formula, case, theory, result
the gas-phase ligand exchange InH2Cl + SiH4 → InH3 + SiH3Cl, -, ωB97X-D3(BJ), "Δ‡S at 298 K and 1 bar (singlet PES, referenced to separated reactants) -132.2 J/(mol K); ZPE correction to the singlet barrier height measured from the isolated reactants 6.2 kJ mol⁻¹"
gas-phase addition reaction Ir[MeC(NMe)2](CO)2 + CH3OH → IrH[MeC(NMe)2](CH3O)(CO)2, "Me-amd: N,N'-dimethylacetamidinate", ωB97X-D3(BJ), "Δ‡S at 298 K and 1 bar (singlet PES, referenced to separated reactants) -174.0 J/(mol K); ZPE correction to the singlet barrier height measured from the isolated reactants -6.4 kJ mol⁻¹"
gas-phase reaction MoCl5 + SiH3OH → Mo(OSiH3)Cl4 + HCl, "second reactant: a molecular model of a lone silanol, in its smallest model; surface modeled: silica", ωB97X-D3(BJ), "entropy of activation at 298 K with respect to the free reactants (doublet channel, 1 bar standard state) -178.8 J/(mol K); change in zero-point energy on going from the free reactants to the doublet transition state -7.2 kJ mol⁻¹"
"protolysis of Rh(EtCp)(CO)2 with HBr in the gas phase, yielding RhBr(CO)2 + EtCpH", EtCpH: 1-ethylcyclopentadiene, ωB97X-D3(BJ), "Δ‡S at 298 K and 1 bar (singlet PES, referenced to separated reactants) -149.3 J/(mol K); ZPE correction to the singlet barrier height measured from the isolated reactants -1.6 kJ mol⁻¹"